{"compound": "titanium(III) nitride (TiN)", "space_group": "Fm3̄m", "system": "(100) cleavage through a layer of substitutional Zr on Ti sites, 2.79 Zr per nm² or 1 per 4 primitive cells of the plane, neutral cell, cut between atomic planes 2.12 Å apart, with Ti and N outermost on both sides, with Zr on the relaxed surface after cleaving", "method": "r2SCAN", "Bader charge of Zr [e]": 2.11, "shortest Zr-N distance [Å]": 2.132, "height of Zr above the outermost host atom [Å]": -0.05}
{"compound": "a Ga vacancy near the interface of pseudomorphic Al0.25Ga0.75N on GaN(0001)", "system": "1.6 Å into the GaN from interface 2, the N face, (000-1), of GaN against Al0.25Ga0.75N, at a site bonded to 4 N", "method": "r2SCAN", "remark": "one site in one model; one charge is only metastable; the defect moves or rebonds away from this site; the same calculation in HSE06 missed its lab check", "transition level above valence band of GaN (+4/+3) [eV]": -0.46}
{"compound": "magnesium cadmium telluride Mg₃CdTe₄", "space_group": "P4̄3m", "system": "hydrogen incorporated on the tellurium sublattice, an ordered alloy, with the pure elements as reservoirs", "method": "r2SCAN+rVV10 with HSE06 band edges", "remark": "not checked against measurements", "formation energy with Fermi level in mid gap [eV]": 2.81, "most stable charge with Fermi level in mid gap [e]": 1}
{"compound": "polar orthorhombic hafnium(IV) oxide", "space_group": "Pca2₁", "system": "fluorine incorporated on the oxygen sublattice complexed with scandium incorporated on the hafnium sublattice, charge -1, spin 1/2, on the O site with 3 Hf at a mean 2.10 Å, about C1 symmetry, nucleus: Hf with 7 O at 2.05 to 2.23 Å, 3.41 Å from the atom with the most spin", "method": "PBEsol on HSE06 geometries", "remark": "this charge is never the stable one; the electron may be partly the host's own", "net spin on the atom (in its Voronoi cell) [electrons]": 0.026}
{"compound": "a regular Ga-O bond near the interface of HfO2 on GaN(0001)", "system": "0.0 Å into the GaN from interface 1, the Ga face, (0001), of GaN against HfO2, total charge 0, reaction: among the atoms of Ga-O + H2, a step that breaks O-Hf, O-Hf, Hf-O, Hf-O, Hf-H, Hf-O, O-Hf and H-H and forms O-H, O-Hf, Hf-O, O-Hf, Hf-O, Hf-O, Hf-H and Hf-O", "method": "r2SCAN+rVV10", "remark": "one path at one site in one model; may include a change elsewhere in the stack; not checked against measurements", "energy of the initial state relative to the neutral site alone and H2 in the gas [eV]": 0.85, "energy of the final state relative to the neutral site alone and H2 in the gas [eV]": 0.75}
{"compound": "clean bixbyite Y₂O₃(111)", "system": "reaction Y(dmae)3* + 3 H* (on O) → Y vacancy holding 3 H + Y(dmae)3(g) (dmae = 2-dimethylaminoethoxide) at a top Y atom (originally bonded to 5 O), 1.94 nm² cell", "method": "ωB97M-V//r2SCAN+rVV10", "remark": "not checked against measurements; a state may be metastable", "desorption energy of the etch product [eV]": 7.25}
{"compound": "(001)Si/Si₃N₄ structure", "system": "N dangling bond (backed by two Si) with added H (charge +2; 0.1 Å into the amorphous Si3N4 from the interface; nearest its centre are H at 0.5 Å, N at 0.5 Å and Si at 1.9 Å) in a stack", "method": "PBEsol on HSE06 geometries", "remark": "atoms' shifts narrowly missed their lab check; one small model of the interface; includes a wider rearrangement of the stack", "initial-state N 1s binding-energy shift caused by the defect (one atom 3.8 Å from the defect's centre) [eV]": 0.72, "initial-state Si 2p binding-energy shift caused by the defect (one atom 3.9 Å from the defect's centre) [eV]": 0.36, "initial-state Si 2p binding-energy shift caused by the defect (one atom 4.0 Å from the defect's centre) [eV]": 0.22}
{"compound": "Q³ α-cristobalite SiO₂(101) surface (4.9 SiOH nm⁻²)", "system": "band of the bend of OH bonded to Hf and Si (the lower in wavenumber of 2 such; one mode per cell) at the reacting site before the step Hf-O-H* + TiCl4 → Hf-O-TiCl3* + HCl (earlier: HfCl4 binds at O-H and loses Cl as HCl, then H2O replaces the grafted group's Cl with OH, releasing HCl (three times)), 1.6 nm² cell", "method": "PBEsol", "remark": "not checked against measurements; less sure, as it couples to atoms that were held", "infrared intensity (per cell, field normal to the surface) [km/mol]": 21}
{"compound": "zincblende SiGe", "space_group": "F4̄3m", "system": "iron incorporated on the silicon sublattice, an ordered alloy, charge -1, spin 5/2, about Td symmetry, nucleus: Ge with 4 Si at 2.39 to 2.40 Å, 6.06 Å from the atom with the most spin, mean of 12 alike", "method": "DD-PBE0 on HSE06 geometries", "remark": "the ground state is unsure", "net spin on the atom (in its Voronoi cell) [electrons]": 0.019}
{"compound": "SiH₂Cl₂* → SiH₂Cl* + Cl* over Si-terminated Mo₃Si(110) in the presence of 3.7 N(CH₃)₂ per nm²", "system": "1.35 nm² cell", "method": "harmonic transition-state theory on rev-vdW-DF2", "remark": "this method missed its lab check on clean surfaces' barriers; the layer rearranges into a higher form than its reference, and a lower one may exist; the search may have missed a lower arrangement of the layer", "log10 of the forward rate constant in s⁻¹ (200 °C)": 9.1, "log10 of the forward rate constant in s⁻¹ (300 °C)": 9.8, "log10 of the forward rate constant in s⁻¹ (400 °C)": 10.2, "log10 of the backward rate constant in s⁻¹ (300 °C, per site at unit coverages)": 9.2, "log10 of the reaction probability per collision from the gas (300 °C, if the layer doesn't block it)": 0.0}
{"compound": "titanium trialuminide (Al₃Ti)", "space_group": "I4/mmm", "system": "isolated [001] nanowire with a diameter of 0.43 nm, made, D022 structure, 8 atoms per repeat, as Al6Ti2", "method": "r2SCAN", "share of the bulk's bonds lost in the ideal cut (bonds of up to 3.24 Å) [%]": 58, "share of undercoordinated atoms in the ideal cut [%]": 100}
{"compound": "zincblende gallium monophosphide", "system": "palladium incorporated on the gallium sublattice, net spin 2 μB at charge +1 and 3 μB at charge 0", "method": "r2SCAN", "remark": "the spin is unsure; this method missed its lab check", "transition level above valence band (+1/0) [eV]": 0.10, "transition level below conduction band (+1/0) [eV]": 1.75}
{"compound": "SH/H-terminated Ge(100)-(2×1) (one of each per dimer, all SH on the same side of the dimer row)", "system": "band of the S-H stretch of weakly hydrogen-bonded SH bonded to Ge (one mode per cell) at the reacting site after the step S-H* + MoO2Cl2 → S-MoO2Cl* + HCl, 1.3 nm² cell", "method": "r2SCAN+rVV10", "remark": "the product may have lower forms", "mean length of the stretching bonds [Å]": 1.348, "Cartesian force constant between the bond's two atoms (along the bond) [eV/Å²]": 24.3, "hydrogen-bond length from H to S [Å]": 2.72}
{"compound": "β-gallium sesquioxide", "system": "indium incorporated on the gallium sublattice complexed with a vacant oxygen site, charge +1, spin 1/2, on the Ga site with 4 O at a mean 1.84 Å and the O site with 3 Ga at a mean 1.91 Å, about Cs symmetry, nucleus: O with 3 Ga at 1.85 to 1.90 Å, 3.37 Å from the atom with the most spin, mean of 2 alike", "method": "DD-PBE0 on HSE06 geometries", "remark": "this charge is never the stable one", "isotropic ¹⁷O hyperfine coupling a [MHz]": -17.3, "axial ¹⁷O hyperfine coupling b (A∥ = a + 2b) [MHz]": -3.08, "quadrupole coupling eQVzz/h of ¹⁷O [MHz]": 6.95, "net spin on the atom (in its Voronoi cell) [electrons]": 0.024}
{"compound": "amorphous NbN with one Nb atom replaced by Sb", "system": "mean over sites", "method": "RPBE on r2SCAN geometries", "remark": "not checked against measurements; a learned potential made the glass; sites were chosen for an easy hop of the host's atom", "binding energy to a neighbouring Nb vacancy (positive if they attract) [eV]": 0.18}
{"compound": "glassy In₂O₃", "system": "O atom (bonded to 4 In at 2.13 to 2.28 Å) (the lower in coupling of 2 such), defect-free, quenched sample 7", "method": "r2SCAN with semicore states", "remark": "such values missed their lab check; a learned potential made the glass", "quadrupole coupling C_Q of ¹⁷O [MHz]": -2.27}